Computed values

With ωB97M-V//ωB97X-D3(BJ), we obtain for the gas-phase dissociation InH3(NCMe)⁻ (in loosely held pieces) → InH3⁻ + MeCN (NCMe: acetonitrile) (remark: not checked against measurements) a dissociation energy at 0 K of 0.46 eV.
Calculations on HNEtMe adsorbed on bare Rh(111) (not dissociated, surface concentration 1.01E14 cm-2) with r2SCAN+rVV10 yield a deformation energy of the surface of 0.09 eV, a deformation energy of the adsorbate of 0.11 eV, an interaction energy of the deformed adsorbate and surface of -1.85 eV and a nonlocal dispersion term of the adsorption energy of -0.49 eV.
With B2GP-PLYP-D3(BJ)//ωB97X-D3(BJ), we obtain for dissociative electron attachment to gas-phase AsH2Br yielding Br⁻ and AsH2 (remark: not checked against measurements) a thermochemical threshold energy at 0 K of -0.67 eV.
Calculations on an inhibitor layer of bis(dimethylamino)dimethylsilane (bound by SiMe2(NMe2)2 → SiC6H17N2* + ½ H2) on bare Mo(110) slab (cell footprint 1.54 nm²) with RPBE//r2SCAN+rVV10 (remark: r2SCAN+rVV10 missed its lab check on layers' densities and losses) yield a reaction energy per added molecule (from 0 to 0.7 per nm²) of 0.49 eV and a reaction energy per added molecule (from 0.7 to 1.3 per nm²) of 1.24 eV.
Calculations on a surface Ni atom (bonded to 6 Al and 3 Ni, and to S of the adsorbate; 0.1 Å below the adsorbate-free surface's top heavy atom; one of 2 alike) beside reacted COS (split into CO (on Ni) and S (on Al and Ni)) on clean NiAl(110) slab (at a coverage of 1.08/nm²) with RPBE ΔSCF on r2SCAN+rVV10 geometries (remark: its lab check passed, but had no case like this; other products may be lower) yield a core-level Ni 2p3/2 binding energy (from the Fermi level, calibrated to one measured line) of 852.59 eV and a core-level Ni 2p3/2 binding-energy shift (relative to the substrate's own line) of -0.28 eV.
Calculations on the gas-phase dissociation InMe2(SiH3) → InMe(SiH3) + CH3 with r2SCAN-D4//ωB97X-D3(BJ) (remark: not checked against measurements) yield a bond dissociation energy at 0 K of 2.39 eV.
Calculations on solid Rh(C12H21Si)(C2H4)2 (C12H21Si has SMILES Cc1c(C)c([Si](C)(C)C)[c-](C)c1C) (molecular crystal, space group P-1, 2 formula units per primitive cell) with rev-vdW-DF2 yield a density of 1.424 g/cm³.
With rev-vdW-DF2, we obtain for CH2CH* -> CH2C* + H* on γ-TiAl(110) with Al termination a C-H distance in the transition state (breaking bond) of 1.57 Å, a magnitude of the transition state's imaginary frequency (rigid slab) of 924 cm-1, a net Bader charge on the adsorbate in the transition state of -2.31 e and a zero-point correction to the forward barrier of -0.13 eV.